Calculated properties

compound; space group; theory; remark; highest zone-center phonon frequency [cm⁻¹]
Fe5Pt3PdNi; No. 99; DFT-PBEsol; without LO-TO splitting; 278
Ba7Sb4O; No. 12; SevenNet-l3i5 (machine-learned potential); without LO-TO splitting; 306
Hg3SSe2; Cc; PET-OMat-S (machine-learned potential); without LO-TO splitting; 233
Sn2ZnO3; No. 31; rVV10; without LO-TO splitting; 568
CrGe2; Pnma; DFT-PBEsol; without LO-TO splitting; 343
Hf3Fe2Cu; No. 123; DFT-PBEsol; without LO-TO splitting; 237
Ag2WSe4; I-42m; rVV10; without LO-TO splitting; 269
CoPt3Ni3; No. 160; PET-OMat-S (machine-learned potential); without LO-TO splitting; 271
ZrCr6Ge6; No. 191; PET-OMat-S (machine-learned potential); without LO-TO splitting; 328
CaLa2Ni2; No. 65; DFT-PBEsol; without LO-TO splitting; 157
TlNiGaF6; No. 149; PET-OMat-S (machine-learned potential); without LO-TO splitting; 481
NbRu3Co2Al4; No. 99; MACE-MPA-0 (machine-learned potential); without LO-TO splitting; 352
Ti2Nb2CN3; No. 123; DFT-PBEsol; without LO-TO splitting; 691
RhCu3Ga3; No. 176; DFT-PBEsol; without LO-TO splitting; 257
Hf2Co3Ge; P63/mmc; MACE-MPA-0 (machine-learned potential); without LO-TO splitting; 286
Y3InS; No. 63; DFT-PBEsol; without LO-TO splitting; 349
Ti2NbAl9; No. 71; DFT-PBEsol; without LO-TO splitting; 354
KRhSe2; No. 164; DFT-PBEsol; without LO-TO splitting; 239
SrPd2Ga; No. 194; DFT-PBEsol; without LO-TO splitting; 207
ordered Sr0.5Ca0.5AuSn; No. 164; DFT-PBEsol; without LO-TO splitting; 205
KCN6O2; No. 2; DFT-PBEsol; without LO-TO splitting; 1607
Ga2Al2NP3; No. 8; DFT-PBEsol; without LO-TO splitting; 573
Ti5Co7; P-3m1; MEAM (force field); without LO-TO splitting; 393
Sc4Ga2O; No. 139; DFT-PBEsol; without LO-TO splitting; 571